Computed values

a-WO$_{3}$ with 4.1 OH/nm² (W native oxide model), reaction O-H* + Ru(dmbd)(CO)3 → O-Ru(CO)3(dmbd·H)* (Ru(dmbd)(CO)3 = tricarbonyl(2,3-dimethylbutadiene)ruthenium), 1.46 nm² cell, gas at 10 Pa
functional: transition-state theory on r2SCAN+rVV10
remark: this method missed its lab check on sticking probabilities; a lower path may exist; one patch of a glass that a learned potential made; the product can fall back, so it assumes a further step that takes 1 s
log10 of the site-normalized net reaction rate in s⁻¹ at 150 °C, with competing channels neglected: -4.9
log10 of the site-normalized net reaction rate in s⁻¹ at 250 °C, with competing channels neglected: -6.9
log10 of the site-normalized net reaction rate in s⁻¹ at 350 °C, with competing channels neglected: -8.2
log10 of the site-normalized net reaction rate in s⁻¹ at 450 °C, with competing channels neglected: -9.1